Task: estimate the r2SCAN-D4/SMD//B3LYP-D4 result for the aqueous reaction HF + Si2H6 → SiH3F + SiH4 (undissociated molecules at 1 mol/L in pure water, no explicit solvent) (remark: checked against only a few measurements; the continuum hydrates HF too weakly).
Answer: Gibbs energy of reaction at 25 °C -108.8 kJ/mol

Q: What does PBE0-D3(BJ)/SMD//B3LYP-D4 give for the CH₃C(O)OOH + SiH₂(OH)(SiH₃) reaction yielding CH₃COOH + SiH₂(OH)(OSiH₃) in water (1 M undissociated species in pure water, implicit solvent only) (remark: checked against only a few measurements)?
A: The Gibbs energy of reaction at 25 °C is -511.4 kJ/mol.

Task: estimate the DLPNO-CCSD(T)/CBS//B3LYP-D4 plus ωB97M-V/SMD solvation result for the process HF + Si(OH)₃(OAs(OH)₂) → As(OH)₃ + SiF(OH)₃ in the aqueous phase (1 M undissociated species in pure water, implicit solvent only) (remark: checked against only a few measurements; the continuum hydrates HF too weakly).
Answer: Gibbs energy of reaction at 25 °C -42.5 kJ/mol

Q: What does ωB97M-V/C-PCM//B3LYP-D4 give for the H₂O₂ + GeHF₂(SiH₃) reaction yielding H₂O + GeHF₂(OSiH₃) in water (1 M undissociated species in pure water, implicit solvent only) (remark: checked against only a few measurements)?
A: The Gibbs energy of reaction at 25 °C is -439.5 kJ/mol.

Task: estimate the ωB97M-V/SMD//B3LYP-D4 result for the H₂O₂ + Hf(OH)₃(NH₂) reaction yielding NH₃ + Hf(OH)₃(OOH) in water (1 M undissociated species in pure water, implicit solvent only) (remark: checked against only a few measurements).
Answer: Gibbs energy of reaction at 25 °C -83.1 kJ/mol and electronic energy of reaction -74.1 kJ/mol

Q: What does PBE0-D3(BJ)/SMD//B3LYP-D4 give for the aqueous reaction H3PO4 + Si(OH)4 → H2O + Si(OH)3(OP(O)(OH)2) (undissociated molecules at 1 mol/L in pure water, no explicit solvent) (remark: checked against only a few measurements)?
A: The Gibbs energy of reaction at 25 °C is 7.0 kJ/mol.

Task: estimate the ωB97M-V/C-PCM//B3LYP-D4 result for the reaction H₂O + [SiH₂(BH₃)(SiH₂OH)]⁻ → SiH₂(OH)₂ + [SiH₃(BH₃)]⁻ in aqueous solution (1 M undissociated species in pure water, implicit solvent only) (remark: checked against only a few measurements).
Answer: Gibbs energy of reaction at 25 °C -118.2 kJ/mol

Task: estimate the PBE0-D3(BJ)/SMD//B3LYP-D4 result for the CH₃C(O)OOH + SiH(SiH₃)(OSiH₃)₂ reaction yielding CH₃COOH + Si(OH)(SiH₃)(OSiH₃)₂ in water (1 M undissociated species in pure water, implicit solvent only) (remark: checked against only a few measurements).
Answer: Gibbs energy of reaction at 25 °C -442.9 kJ/mol

Q: What does PBE0-D3(BJ)/SMD//B3LYP-D4 give for the aqueous reaction H2O2 + SiH2(SiH3)2 → SiH(OOH)(SiH3)2 + H2 (undissociated molecules at 1 mol/L in pure water, no explicit solvent) (remark: checked against only a few measurements)?
A: The Gibbs energy of reaction at 25 °C is -18.3 kJ/mol.

Q: What does DLPNO-CCSD(T)/CBS//B3LYP-D4 plus ωB97M-V/SMD solvation give for the aqueous reaction H3PO4 + H6O5Si3 (SMILES O[Si]1(O)O[SiH2]O[SiH2]O1) → Si(OH)2(OP(O)(OH)2)(OSiH2OSiH2OH) (undissociated molecules at 1 mol/L in pure water, no explicit solvent) (remark: checked against only a few measurements)?
A: The Gibbs energy of reaction at 25 °C is 16.1 kJ/mol.

Task: estimate the r2SCAN-D4/SMD//B3LYP-D4 result for the aqueous reaction HF + H6N2O2Si2 (SMILES O[Si]1(O)N[SiH2]N1) → SiF(OH)2(NHSiH2NH2) (undissociated molecules at 1 mol/L in pure water, no explicit solvent) (remark: checked against only a few measurements; the continuum hydrates HF too weakly).
Answer: Gibbs energy of reaction at 25 °C -137.2 kJ/mol

Task: estimate the r2SCAN-D4/SMD//B3LYP-D4 result for the HF + SiF₃(SnH₃) reaction yielding SiF₄ + SnH₄ in water (1 M undissociated species in pure water, implicit solvent only) (remark: checked against only a few measurements; the continuum hydrates HF too weakly).
Answer: Gibbs energy of reaction at 25 °C -113.9 kJ/mol

Q: What does LC-ωPBE-D3(BJ)/SMD//B3LYP-D4 give for the aqueous reaction H2O + Si(OH)3(OSi(OH)2(NHSiH3)) → SiH3(NH2) + Si(OH)3(OSi(OH)3) (1 M undissociated species in pure water, implicit solvent only) (remark: checked against only a few measurements)?
A: The Gibbs energy of reaction at 25 °C is -27.0 kJ/mol.

Task: estimate the LC-ωPBE-D3(BJ)/SMD//B3LYP-D4 result for the process H₂O₂ + Sn(OH)₃(OSn(OH)₃) → Sn(OH)₃(OOH) + Sn(OH)₄ in the aqueous phase (1 M undissociated species in pure water, implicit solvent only) (remark: checked against only a few measurements).
Answer: Gibbs energy of reaction at 25 °C 11.4 kJ/mol

Q: What does PBE0-D3(BJ)/SMD//B3LYP-D4 give for the formation of P(O)(OH)₂(OMo(O)₂(OH)) and Mo(O)₂(OH)₂ from H₃PO₄ and Mo(O)₂(OH)(OMo(O)₂(OH)) in water (1 M undissociated species in pure water, implicit solvent only) (remark: checked against only a few measurements)?
A: The Gibbs energy of reaction at 25 °C is 13.2 kJ/mol.

Q: What does DLPNO-CCSD(T)/CBS//B3LYP-D4 plus ωB97M-V/SMD solvation give for the Si(NH₂)(NHSiH₃)₃ + H₂O₂ reaction yielding NH₃ + Si(OOH)(NHSiH₃)₃ in water (1 M undissociated species in pure water, implicit solvent only) (remark: checked against only a few measurements)?
A: The Gibbs energy of reaction at 25 °C is -34.2 kJ/mol.

Q: What does r2SCAN-D4/SMD//B3LYP-D4 give for the aqueous reaction HCl + InCl2(AsH2)(H2O) → AsH3 + InCl3(H2O) (undissociated molecules at 1 mol/L in pure water, no explicit solvent) (remark: checked against only a few measurements)?
A: The Gibbs energy of reaction at 25 °C is -28.7 kJ/mol.

Q: What does ωB97M-V/SMD//B3LYP-D4 give for the process HF + Mo(O)₂(OH)(OMo(O)₂(OH)) → Mo(O)₂F(OH) + Mo(O)₂(OH)₂ in the aqueous phase (1 M undissociated species in pure water, implicit solvent only) (remark: checked against only a few measurements; the continuum hydrates HF too weakly)?
A: The Gibbs energy of reaction at 25 °C is -15.1 kJ/mol and the electronic energy of reaction is -7.0 kJ/mol.

Q: What does ωB97M-V/C-PCM//B3LYP-D4 give for the H₂O₂ + GeH(SiH₃)₃ reaction yielding H₂O + GeH(SiH₃)₂(OSiH₃) in water (1 M undissociated species in pure water, implicit solvent only) (remark: checked against only a few measurements)?
A: The Gibbs energy of reaction at 25 °C is -409.4 kJ/mol.

Q: What does LC-ωPBE-D3(BJ)/SMD//B3LYP-D4 give for the aqueous reaction HOOCCOOH + Zn(OH)(OGa(OH)2(H2O))(H2O)2 → Ga(OH)2(OC(O)(C(O)(OH)))(H2O) + Zn(OH)2(H2O)2 (1 M undissociated species in pure water, implicit solvent only) (remark: checked against only a few measurements)?
A: The Gibbs energy of reaction at 25 °C is 42.9 kJ/mol.

Q: What does DLPNO-CCSD(T)/CBS//B3LYP-D4 plus ωB97M-V/SMD solvation give for the HF + SiF₂(OH)(OSiF₃) reaction yielding SiF₄ + SiF₂(OH)₂ in water (1 M undissociated species in pure water, implicit solvent only) (remark: checked against only a few measurements; the continuum hydrates HF too weakly)?
A: The Gibbs energy of reaction at 25 °C is -21.7 kJ/mol.

Task: estimate the LC-ωPBE-D3(BJ)/SMD//B3LYP-D4 result for the SiF₂(SiH₃)₂ + NH₃ reaction yielding SiF₂(NH₂)(SiH₃) + SiH₄ in water (1 M undissociated species in pure water, implicit solvent only) (remark: checked against only a few measurements).
Answer: Gibbs energy of reaction at 25 °C -84.1 kJ/mol

Q: What does LC-ωPBE-D3(BJ)/SMD//B3LYP-D4 give for the aqueous reaction H3PO4 + Zr(OH)3(OSi(OH)3) → Si(OH)3(OP(O)(OH)2) + Zr(OH)4 (undissociated molecules at 1 mol/L in pure water, no explicit solvent) (remark: checked against only a few measurements)?
A: The Gibbs energy of reaction at 25 °C is 20.5 kJ/mol.

Q: What does LC-ωPBE-D3(BJ)/SMD//B3LYP-D4 give for the H₂O + Al(OH)₂(SbH₂)(H₂O) reaction yielding Al(OH)₃(H₂O) + SbH₃ in water (1 M undissociated species in pure water, implicit solvent only) (remark: checked against only a few measurements)?
A: The Gibbs energy of reaction at 25 °C is -78.2 kJ/mol.